First-principles data

Calculations on Ba<sub>3</sub>AlO (barium aluminum oxide) (Pm-3m) with HSE06 (remark: doubtful: it includes the strain energy of another functional's geometry) yield a formation energy per atom of -1.12 eV atom⁻¹.
Calculations on Nb3Pd (Pm-3n) with BEEF-vdW yield a volume of 17.6 Å3/atom.
With PET-OMat-S (machine-learned potential), we obtain for C3 Cd1 N6 Zn2 (C2/m) a K<sub>0</sub> of 95 GPa.
Calculations on α-zirconium with PBEsol yield an electronic DOS in a window of about ±0.2 eV centered on the Fermi energy of 1.113 states/eV per atom, a Fermi velocity averaged over the Fermi surface of 2.874 10⁵ m/s, an orientationally averaged unscreened plasma frequency of 4.149 eV, a Drude plasma frequency for light polarized in the basal plane of 3.968 eV, a Drude ħω_p (c-axis component) of 4.490 eV and an orientation-averaged ρλ product of 12.54 10⁻¹⁶ Ω m².
Calculations on intermetallic MgHg<sub>3</sub>RhNi (C2/m) with r2SCAN yield a volume of 20.0 Å3/atom.
With r2SCAN, we obtain for La<sub>3</sub>Zn<sub>2</sub>Ge (lanthanum zinc germanide) (P4/mmm) a formation energy per atom of -0.47 eV atom⁻¹.
Calculations on KCaSb (P4/nmm) with PBEsol yield an electron effective mass of 0.65 m₀.
With PET-OMAD-S+D3(BJ) (machine-learned potential), we obtain for Pb<sub>2</sub>CdI<sub>6</sub> (lead cadmium iodide) (P-31m) ((0001) plane strained biaxially by -0.75%) an E(ε) − E(0) of 0.418 meV/atom and an average in-plane stress (tensile positive) of -0.238 GPa.
With HSE06, we obtain for intermetallic ZrRuCoGa (F-43m) (remark: without LO-TO splitting) a top zone-centre optical mode of 240 cm^-1.
Calculations on C1 Ge5 (P2<sub>1</sub>) (uniaxially strained by +4.5% along [010], zero transverse strain) with AM05 yield an electronic DOS in a window of about ±0.4 eV centered on the Fermi energy of 0.261 states/eV per atom.
With rigid-ion Morse (force field), we obtain for BaCaSn3O8 (Cm) a Hill shear modulus of 38.22 GPa, a VRH Young's modulus of 101.1 GPa, a ν<sub>VRH</sub> of 0.323, a polycrystalline longitudinal sound velocity of 5.117 km/s, a speed of sound (shear waves, polycrystal) of 2.617 km/s and a θ<sub>D</sub> from elastic constants of 352.8 K.
Calculations on Ga<sub>2</sub>AlAs<sub>3</sub> (gallium aluminum arsenide) (I-4m2) with HSE06 yield a computed lowest direct band-gap energy E<sub>dir</sub> of 1.774 eV.
Calculations on Cu2 Ge1 Hg1 S1 Se1 Te2 (Cm) (uniaxially strained by +2.4% along [001], zero transverse strain) with PET-MAD-S 1.6 (machine-learned potential) (remark: without LO-TO splitting) yield a top zone-centre optical mode of 284 cm^-1.
With r2SCAN+D3(BJ), we obtain for As1 Ca1 Cd1 H1 (P6<sub>3</sub>mc) (+0.5% uniaxial strain parallel to [11-20]) (remark: without LO-TO splitting) a top zone-centre optical mode of 1381 cm^-1.
Calculations on VMoP<sub>2</sub> (vanadium molybdenum phosphide) (P-3m1) with r2SCAN yield a resistivity–mean free path product in the basal plane of 18.27 10⁻¹⁶ Ω m² and a ρλ figure of merit for c-axis transport of 10.35 10⁻¹⁶ Ω m².
Calculations on intermetallic CoNiHg<sub>2</sub> (P4/mmm) with rev-vdW-DF2 yield an electronic DOS in a window of about ±0.4 eV centered on the Fermi energy of 1.171 states/eV per atom, a spin polarization around the Fermi energy of -43.46 % and a highest spin magnetic moment among all atomic sites of 1.080 μB.